DFT results

| formula | symmetry | method | Co-site μ_spin magnitude (incl. SOC) [μB] | Ni-site μ_spin magnitude (incl. SOC) [μB] | Pt-site μ_spin magnitude (incl. SOC) [μB] | net spin moment with SOC [μB per formula unit] |
|---|---|---|---|---|---|---|
| CoNi₂Pt₈ | C2/m, monoclinic | DFT (r2SCAN) | 2.26 | 1.01 | 0.30 | 6.38 |